Calculated properties

| Formula | Space group | System | Functional | Remark | Result |
|---|---|---|---|---|---|
| zincblende zinc sulfide | - | substitutional phosphorus on the sulfur site, with the pure elements as reservoirs | r2SCAN with HSE06 band edges | not checked against measurements | formation energy ΔE_f with the Fermi level at the center of the bandgap 2.01 eV; q minimizing the formation energy E_f(q) at E_F = E_g/2 above the VBM -1 e |
| tetragonal tantalum phosphide (TaP) | I4_1md | free-standing (001) nanofilm (thickness 1.14 nm), 8 atomic layers, unlike faces with the top one Ta-terminated, with 9 F atoms/nm² adsorbed in an ordered layer on the top face, 300 K, current along the more conductive in-plane <100> axis | PBEsol on rescaled r2SCAN geometries | not checked against measurements | ballistic conductance divided by width (G_b/W) 7.25 G₀/nm; ballistic electrical conductance divided by cross-section area 0.496 ×10¹⁵ S/m²; (G_bal/A)/(G_bal/A)_bulk 9.72; relative conductivity σ/σ_bulk (constant-τ approximation, same τ for both) 8.20 |
| amorphous phase of LaAlO3 | - | reaction La-O + HCl → La-Cl + H-O of one molecule with one La-O bond, at one 2.67 Å bond picked as typical, with the attacked La bonded to 7 O, and the leaving O to 1 Al and 3 La at angles of 100°, 102° and 103° to the bond | PBE0-D3(BJ) on r2SCAN+rVV10 geometries | a learned potential made the glass | calculated zone-center band gap of the bare supercell before adding the molecule 6.00 eV |
| PtSe2/CuBiP2Se6 heterostructure (monolayer on polar monolayer) | - | √3×√3 on 1×1 cells, rotated by 30°, the polar layer strained to fit, the polar layer's dipole towards PtSe2, which lies on its side with the Cu | optB86b-vdW | not checked against measurements | conduction-band minimum (CBM) energy of PtSe2, with the vacuum level below the polar layer set to zero -4.627 eV |
| single O adatom on a bare wurtzite ZnO (10-10) slab | - | - | rev-vdW-DF2 | not checked against measurements | E_ads (vs. isolated atom, negative = bound) -2.143 eV |
| rock-salt CaO with 4 Mg for Ca in 16 formula units | - | one quasi-random cell, stress-free, space group Cm, pseudocubic axes a ≤ b ≤ c, single domain at 0 K and fixed strain | LDA | not checked against measurements; seems to include a switch that may be irreversible | c-axis large-signal dielectric constant κ for a ±1 MV/cm field swing 44.8; induced polarization P_ind at E = 1 MV/cm (along c, stiffer polarity) 1.97 μC/cm2; volumetric energy density stored at a c-axis bias of 1 MV/cm of the stiffer polarity 0.91 J/cm³; ΔP_c at 1 MV/cm (E ∥ c, softer sense) 5.79 μC/cm2; energy stored per unit volume at 1 MV/cm with the field along c in the more easily polarised sense 0.93 J/cm³ |
| amorphous Ga-Zn oxide (Ga:Zn = 5:1) | - | Ga atom (neighbours O at 1.81, 1.83, 1.90 and 1.93 Å; nearest metal Ga at 2.74 Å; 2.48 Å from the defect) at interstitial H (charge +1; as a hydroxyl; nearest metals Ga at 2.5 Å, Ga at 2.5 Å, Ga at 2.8 Å, Zn at 3.1 Å and Zn at 3.3 Å) | LAK ΔSCF on r2SCAN geometries | not checked against measurements; a learned potential made the glass; without the cell's charged background, about 0.2 eV higher per unit of positive charge | ΔE_B(Ga 2p) with respect to the pristine-film Ga average 0.63 eV |
| amorphous In-Ga-Zn oxide (In:Ga:Zn = 2:1:3) | - | O atom (neighbours Zn at 1.93 Å (which has 4 O), Zn at 2.01 Å (3 O), Zn at 2.07 Å (4 O), In at 2.21 Å (6 O); 3.2 Å from the defect) at interstitial H (charge -1; as H on metal; nearest metals Zn at 1.7 Å, Zn at 1.9 Å, Zn at 2.5 Å, Zn at 2.8 Å and Zn at 3.1 Å) | r2SCAN | such values missed their lab check; a learned potential made the glass; usually not the lowest form at this charge; includes a lasting rearrangement of the glass | ¹⁷O QCC (C_Q) 2.52 MHz; EFG asymmetry parameter η 0.60 |
| Sr/Ge co-substituted wurtzite GaN with cation-site fractions of 4.17% Sr and 4.17% Ge | - | stress-free, one quasi-random Ga44Sr2Ge2N48 cell, single domain | r2SCAN+rVV10 | not checked against measurements | e33 0.77 C m⁻²; e31 -0.40 C m⁻²; e15 -0.33 C m⁻²; effective thin-film piezoelectric coefficient e31,f -0.62 C m⁻² |
| amorphous oxide of In and Ga in the atomic ratio 3:1 | - | In atom (neighbours O at 2.11, 2.14, 2.15, 2.20, 2.24 and 2.30 Å; nearest metal Ga at 2.96 Å; 3.69 Å from the defect) at interstitial H (charge +1; as a hydroxyl; nearest metals In at 2.7 Å, In at 2.7 Å, In at 2.8 Å, In at 2.9 Å and In at 3.0 Å) | LAK on r2SCAN geometries | such values missed their lab check, which had only other elements; a learned potential made the glass; includes a lasting rearrangement of the glass | ¹¹⁵In NMR quadrupolar coupling parameter C_Q 174 MHz; EFG asymmetry parameter η 0.22 |
| aqueous cleavage of the Si-O bond of Si(OH)-O at a corner of the prism Si6O9, on the edge between its two triangles, whose other corners bear H (a cluster model of SiO2) by water (helped by H3PO4) | - | 3 further explicit waters, etchant at 1 mol/L, associative path | ωB97M-V/C-PCM//B3LYP-D4 | this method missed its lab check | Gibbs free energy of the product complex relative to the separated reactants at 25 °C 25.1 kJ/mol |
| amorphous phase of La2Si2O7 | - | reaction Si-O + H2S → Si-SH + H-O of one molecule with one Si-O bond, at one 1.65 Å bond picked for a low transition state, with the attacked Si bonded to 4 O, and the leaving O to 1 Si and 2 La at angles of 96° and 108° to the bond | rev-vdW-DF2 on r2SCAN+rVV10 geometries | the same calculation in r2SCAN+rVV10 missed its lab check on reaction energies; a learned potential made the glass; other bonds change too; the search is unsure in glasses with a metal; the molecule falls apart with no barrier; the attacked bond doesn't fully break | overall reaction energy from the free gas molecule and guest-free glass to the product (negative if downhill) 0.97 eV |
| rock-salt MgO with 1 Zr in place of Mg and 2 Li in place of Mg in a 16 f.u. cell | - | lowest arrangement found, stress-free, space group Cm | PBEsol | not checked against measurements | calculated band-gap energy 4.71 eV |
| Ga2O3 (amorphous) | - | Ga atom (bonded to 4 O; to 5 O without the defect; 2.06 Å from the defect) at an O vacancy (charge 0; the missing O was bonded to 4 Ga; nearest metals Ga at 2.0 Å, Ga at 2.1 Å, Ga at 2.3 Å, Ga at 2.3 Å and Ga at 3.1 Å) | HSE06 on r2SCAN geometries | such values missed their lab check; a learned potential made the glass; the sign means little, as η is near 1 | gallium-71 quadrupolar coupling C_Q -21.3 MHz |
| β-phase Si3N4(0001) at coverages of 6.0 NH2 nm⁻² and 6.0 NH nm⁻² | - | reaction N-H* + Ti(OMe)4 → N-Ti(OMe)3* + MeOH (first ligand exchange), 1.50 nm² cell | HSE06-D3(BJ)//r2SCAN+rVV10 with a ωB97M-V cluster correction | not checked against measurements | adsorption energy E_ads of the reactant (negative = exothermic) -0.97 eV; overall reaction energy ΔE (isolated reactants → isolated products) -0.09 eV; ΔE_rxn from separated reactants to products still adsorbed on the surface -0.61 eV; energy change on desorption of the product molecule (adsorbed → gas) 0.52 eV |
| one adsorbed nickel atom at a step with a triangular microfacet (B type) on the (0001) surface of zirconium | - | - | transition-state theory on RPBE with PBEsol's prefactor | the same calculation in r2SCAN+rVV10 missed its lab check on barriers; the adatom is metastable, as it's lower once it enters or rearranges the surface; the program warned about an electronic state; the slab's magnetism may be an artefact | jump rate per path parallel to the step at its foot, 25 °C 9.4e+10 s⁻¹ |
| amorphous oxide of In and Zn in the atomic ratio 1:3 | - | O atom (bonded to 1 In and 3 Zn; 2.78 Å from the defect) at an O vacancy (charge 0; the missing O was bonded to 2 In and 1 Zn; nearest metals In at 2.0 Å, In at 2.1 Å, Zn at 2.6 Å, Zn at 2.8 Å and Zn at 3.4 Å) | r2SCAN | such values missed their lab check; a learned potential made the glass; it may ionize in a larger cell | ¹⁷O QCC (C_Q) -2.46 MHz; EFG asymmetry parameter η 0.87 |
| OH-terminated α-cristobalite SiO2(101) bearing 4.9 single Si–OH groups per square nanometer | - | C atom (in CH6AlN2; bonded to 3 H and Al) of the adsorbed product of the step O-AlMe2* + N2H4 → O-AlMe(NHNH2)* + CH4 (earlier: AlMe3 monomer binds at O-H and loses Me as CH4), coverage 0.61 per nm² | HSE06 ΔSCF on r2SCAN+rVV10 geometries | not checked against measurements; the product may have lower forms | C 1s CLS (reference: C bonded to 3 H and Al in TMAl gas) -0.10 eV |
| amorphous In-Ga oxide (In:Ga = 1:5) | - | In atom (neighbours O at 2.07, 2.09, 2.10, 2.11 and 2.33 Å; nearest metal Ga at 2.99 Å; 2.66 Å from the defect) at interstitial H (charge +1; as a hydroxyl; nearest metals Ga at 2.3 Å, In at 2.4 Å, Ga at 2.5 Å, In at 2.7 Å and Ga at 2.8 Å) | LAK ΔSCF on r2SCAN geometries | not checked against measurements; a learned potential made the glass; without the cell's charged background, about 0.2 eV higher per unit of positive charge | ΔE_B(In 3d) with respect to the pristine-film In average -0.13 eV |
| initially clean Mo(100) with 1.3 N atoms added per nm² | - | recoil ejection of MoN from the surface, kick along the outward normal to the group MoN as a whole with ligands that it shared with its neighbours, which has 9 Mo-Mo and 4 N-Mo bonds to the surface and whose Mo lies 0.60 Å below the highest atom, 0.79 nm² cell at 0 K, one trajectory after a recoil of 8.047 eV, the departing fragment being the kicked atoms with any ligands that hung on them, less any that have broken away | r2SCAN molecular dynamics | - | F_max, restoring force on the departing fragment 4.73 eV/Å; upward displacement of the departing fragment at the peak retarding force 0.70 Å |
| monoclinic zirconia | P2_1/c | complex of a missing oxygen atom and substitutional gallium on the zirconium site, charge -2, spin 1/2, on the O site with 3 Zr at a mean 2.09 Å, about C1 symmetry, nucleus: O with 3 Zr at 2.04 to 2.18 Å, 3.82 Å from the atom with the most spin | PBEsol on HSE06 geometries | - | ¹⁷O A_iso -5.56 MHz; ¹⁷O anisotropic HFCC A_aniso (A∥ = A_iso + 2A_aniso) -0.63 MHz; ¹⁷O quadrupolar coupling constant C_Q 0.80 MHz; N↑ − N↓ in the atom's Voronoi cell 0.012 electrons |
| NiF2 (110) | - | top Ni atom (originally bonded to 5 F) carrying 2 HCOO (the surface has 2 F fewer), 1.20 nm² cell | r2SCAN+rVV10 | - | atoms-in-molecules (AIM) Bader charge of Ni 1.44 e; total ligand charge from Bader analysis -1.28 e; outward relaxation of the Ni atom 0.08 Å; minimum Ni-surface bond length 2.01 Å; number of bonds anchoring the nickel atom to the surface that remain 4 |
| amorphous Ta2O5 | - | reaction Ta-O + HCl → Ta-Cl + H-O of one molecule with one Ta-O bond, at one 1.89 Å bond picked for a low transition state, with the attacked Ta bonded to 5 O, and the leaving O to 2 Ta at an angle of 160° to the bond | PBE0-D3(BJ) on r2SCAN+rVV10 geometries | a learned potential made the glass | calculated zone-center band gap of the bare supercell before adding the molecule 5.48 eV; calculated Γ-point band gap of the supercell in the pre-reaction complex 5.45 eV |
| hexagonal lanthanum oxide | P-3m1 | substitutional chromium on the lanthanum site, charge -2, spin 5/2, about C1 symmetry, nucleus: La with 7 O at 2.35 to 2.95 Å, 3.37 Å from the atom with the most spin, mean of 2 alike | r2SCAN on HSE06 geometries | hardly checked against measurements for such a metal; this charge is never the stable one; the ground state is unsure; the isotropic part lacks core polarization | ¹³⁹La isotropic hyperfine coupling constant 1.41 MHz; lanthanum-139 axial hyperfine parameter b (with A∥ = a + 2b) 0.71 MHz |
| reaction SiHCl3* → SiCl3* + H* on Ni-terminated δ-Ni2Si(100) (axes b < a < c) precovered with 5.7 CO per nm² | - | 1.05 nm² cell | RPBE//rev-vdW-DF2 | the layer rearranges into a higher form than its reference, and a lower one may exist | transition-state level on the energy profile, with the gas-phase reactant as zero 0.91 eV; E_TS(covered) − E_TS(clean), both relative to the gas phase 1.47 eV |
| bare monoclinic HfO2(001) | - | etch step (*Cl)3(*O)(*OH)HfCl → the surface without it + HfCl4(g) (HfCl4 leaving; once the site has reacted with 4 HCl), 1.06 nm² cell | rev-vdW-DF2//r2SCAN+rVV10 | not checked against measurements; a lower path may exist; it's only for a move to another site; the saddle may be that of another motion; the surface is metastable, as it has a lower form | ΔE‡ from an intermediate 0.48 eV |
| Al2O3(1-102) (α phase, clean surface) | - | ordered monolayer of the alcohol C12H26O (R-OH → RO* + H*, R = dodecyl, H* on a surface anion), 4.11 molecules per nm², 1 per cell | rev-vdW-DF2 | not checked against measurements | ΔE_rxn per molecule (vs uncoated surface + gas, negative if favourable) -2.78 eV; reaction energy per unit area relative to the uncoated surface and gas-phase molecules (negative = favorable) -11.4 eV/nm² |
| non-crystalline In–Ga–Zn oxide with [In]:[Ga]:[Zn] = 1:1:4 | - | 13 O atoms (those within 4 Å of the defect) at an O vacancy (charge +2; the missing O was bonded to 4 Zn; nearest metals Zn at 1.9 Å, Zn at 2.0 Å, Zn at 2.2 Å, Zn at 2.5 Å and Zn at 3.4 Å) | r2SCAN | not checked against measurements; a learned potential made the glass; includes a lasting rearrangement of the glass; without the cell's charged background, about 0.2 eV higher per unit of positive charge | mean O 1s ΔBE (initial state, same atoms, defective minus defect-free) 0.27 eV |
| MFM capacitor at V = 0 (film: Pca21 Hf0.5Zr0.5O2 (001), both electrodes: TiN (111) with Ti termination) | - | 8 cation planes thick, ordered alloy, rock-salt TiN strained to fit the film, abrupt single-domain model, polarization counted from cubic fluorite, with Sc in place of all the outermost cations and 1/2 O removed for each outermost cation at its top interface, polarized toward the top interface | PBEsol on r2SCAN+rVV10 geometries | not checked against measurements; a band edge may be pinned at the Fermi level; electrons in the film probably pin an interface's barrier; the film became distorted at an interface; the reference film became distorted at an interface | top-interface n-type SBH change from its stoichiometric value 0.00 eV |
| an adlayer of NH2 on Al-terminated D023-ZrAl3(110) | - | 1.47 nm² cell | optB88-vdW//rev-vdW-DF2 | not checked against measurements | mean formation energy per adsorbate at 0.7 per nm², against NH3(g) and H2(g) -1.56 eV; mean formation energy per adsorbate at 2.0 per nm², against NH3(g) and H2(g) -1.53 eV; mean formation energy per adsorbate at 4.1 per nm², against NH3(g) and H2(g) -1.23 eV; mean formation energy per adsorbate at 6.1 per nm², against NH3(g) and H2(g) -1.07 eV |
| gaseous SiMe(NH2)2 | - | name: diamido(methyl)silicon | binary-encounter-Bethe (BEB) theory on Hartree-Fock orbitals with an ωB97M-V threshold | this method missed its lab check | σ_max (total electron-impact ionization) 11.5 Å² |
| amorphous In-Zn oxide (In:Zn = 5:1) | - | In atom (bonded to 7 O; 3.62 Å from the defect) at interstitial H (charge +1; as a hydroxyl; nearest metals In at 2.7 Å, Zn at 2.7 Å, In at 2.8 Å, In at 2.9 Å and In at 3.2 Å) | LAK on r2SCAN geometries | such values missed their lab check, which had only other elements; a learned potential made the glass; includes a lasting rearrangement of the glass; the sign means little, as η is near 1 | ¹¹⁵In NMR quadrupolar coupling parameter C_Q 160 MHz |